DFT results

LDA on r2SCAN+rVV10 geometries run on substrate-free ZrO₂ film 6 cation layers thick, cut parallel to the (101) plane of the tetragonal P42/nmc crystal, indexed on a 3.6 × 3.6 × 5.2 Å cell, with 2 H2O taken up on each face, doped with 2 La for Zr and 1 O vacancy per 45 Å² cell, dopants in the second cation layer (remark: not checked against measurements; includes a lasting rearrangement of the host) finished: E_sol (from h-La₂O₃, releasing m-ZrO₂) = -0.457 eV per La
one-shot HSE06 on r2SCAN+rVV10 orbitals and geometries run on polar o-phase (Pca21) HfO₂ (100) film with 6 layers of metal ions and vacuum on both sides, polarization along c, 1×2 supercell of 51 Å², unpassivated, 1 La on Hf sites and 1 F on O sites, dopants at the surface cation layer (remark: not checked against measurements; the doped film is only metastable) finished: E_sol, La from hexagonal La₂O₃ and HF, monoclinic HfO₂ and H₂O given off = -2.548 eV per La
r2SCAN on r2SCAN+rVV10 geometries run on a free-standing (111) film of 6 cation layers cut from monoclinic (P21/c) Hf0.5Zr0.5O2, Hf and Zr in alternate planes, bare, doped with 1 La for Hf and 1 interstitial H per 49 Å² cell, dopants in the middle layers (remark: not checked against measurements) finished: ΔE_sol (host + hexagonal La₂O₃ + H₂O → doped host + monoclinic HfO₂) = 0.906 eV per La, absolute change in vacuum-level offset upon doping = 0.06 eV